| compound | space group | method | total magnetic moment per atom [μ_B/atom] |
|---|---|---|---|
| GdAgOSe | P4/nmm, tetragonal | mBEEF | 1.75 |
| Ti2V2SSe7 | P3m1, trigonal | SOGGA | 0.14 |